LDA predicts that a neutral Hf vacancy in HfTa2C3 (space group P-3m1) (24-atom cell, from the pure elements) (remark: doubtful: it includes the strain energy of another functional's geometry) has a formation energy of 6.96 eV.
PBEsol gives a neutral Co-site vacancy in Na₂CoAlO₄ (sodium cobalt aluminum oxide) (space group C2/m) (32-atom host supercell, chemical potentials taken from the elemental phases) a formation energy of 3.97 eV.
optB88-vdW gives a neutral W interstitial in WMo₃S₃Se₅ (space group P3m1) (36-atom host supercell, chemical potentials taken from the elemental phases) (remark: doubtful: it includes the strain energy of another functional's geometry) a formation energy of 4.59 eV.
PBEsol gives a neutral Pd-on-Ga antisite defect (9-fold site) in intermetallic PdGa₅ (space group I4/mcm) (48-atom supercell, Ga-rich conditions) a formation energy of 1.10 eV.
WC gives a neutral O-site vacancy (site 6 of 8) in Sn₄Si₃GeO₁₆ (space group Imm2) (24-atom host supercell, chemical potentials taken from the elemental phases) (remark: doubtful: it includes the strain energy of another functional's geometry) a formation energy of 3.89 eV.
r2SCAN predicts that a neutral Na-site vacancy in KNaSbNbO₆ (space group F-43m) (40-atom host supercell, chemical potentials taken from the elemental phases) has a formation energy of 4.58 eV.
PBE+D3(BJ) gives a neutral Si vacancy (site 2 of 3) in SnSi3C4 (space group P3m1) (under -1.5% of biaxial strain in the (0001) plane (on the ordered crystal's own axes), 32-atom cell, from the pure elements) (remark: doubtful: it includes the strain energy of another functional's geometry) a formation energy of 7.21 eV.
PBE gives a neutral Rh-on-P antisite defect in Rh₂P (rhodium phosphide) (space group Fm-3m) (24-atom supercell, Rh-rich conditions) a formation energy of 2.58 eV.